Calculated properties

Compound; Symmetry; System; Theory; Remark; Result
monoclinic HfO2; P21/c; Sc on Hf's site next to Zr on Hf's site, charge -1, atom: O with 1 Zr at 2.02 Å, 1 Sc at 2.07 Å and 1 Hf at 2.10 Å, 2.0 Å from the defect; r²SCAN; -; "ground-state q_Bader(O) -1.29 e; Δq_Bader(O) relative to the pristine bulk 0.00 e"
Mo(110)/a-SiO2/Mo(110) stack with 1.8 extra O atoms per nm²; -; "O atom (bonded to 1 Si at 1.57 Å and 1 Mg at 1.84 Å with an angle of 123°; bonded to the added Mg; 4.6 Å into the amorphous SiO2 from the electrode's outer plane) at Mg on Si's site (3.2 Å into the amorphous SiO2 from the electrode's outer plane) in a stack"; r²SCAN; "one small model of the interface; the stack has a lower, rebuilt form; includes a wider rearrangement of the stack"; "net atomic charge of O from Bader analysis of the ground state -1.66 e; electron gain on the core-hole atom in bands within about 1 eV of the Fermi level 0.00"
rutile (TiO2); -; defect pair of an O monovacancy and a H interstitial, charge +1; r²SCAN; the H fills the vacancy; O Bader charge (one atom, 4.0 Å from the defect center) -1.16 e
a-Si2N2O whose surface holds 1.7 NH2, 3.4 OH and 3.4 NH per nm²; -; "O atom (in CO; bonded to C; accepting an H bond from N) of reacted CO (turned into CH2NO (with NH2 from the slab, on Si)), coverage 0.85 per nm²"; r²SCAN on r²SCAN+rVV10 geometries; "one small patch, and a learned potential made the glass; the surface is metastable, as it has a lower form; other products may be lower"; "Bader atomic charge q(O) in the electronic ground state -1.20 e; QTAIM charge of O in the presence of the core hole, including the hole's charge -0.68 e; ΔN_Bader of the adsorbate (core-hole state minus ground state, overestimates charge transfer) 0.43"